First-principles data

formula & theory & remark & result \\
\hline
Im-3m W(100) on Fm-3m CaSe(100) & r2SCAN+rVV10 & this method failed a lab check: work of separation & separation work 1.36 J m⁻² \\
Ca0.5Pb0.5HfO3/KNbO3 on KNbO3(001) & a dielectric-dependent hybrid + spin-orbit coupling & this method failed a lab check: barrier for electrons & conduction band offset ΔE$_c$ (positive if lower in Ca$_{0.5}$Pb$_{0.5}$HfO$_3$) -2.41 eV \\